DFT results

HSE06//r2SCAN+rVV10 predicts that the reaction H(g) → H(surface) on Si(111), with one H on each top Si atom, after adsorbing 3.5 H per nm² (1.15 nm² cell) (remark: r2SCAN+rVV10 missed its lab check on metals; a rebuilt layer, which a real surface needn't reach) has a mean reaction energy between zero coverage and this coverage of -1.99 eV.
r2SCAN+rVV10 predicts that the reaction H2S(g) → S(surface) + H2(g) on S-covered Al(110) at a coverage of 2.2 S atoms/nm², starting from the clean surface (0.90 nm^2 surface supercell) (remark: this method missed its lab check) has a mean reaction energy between zero coverage and this coverage of -1.79 eV.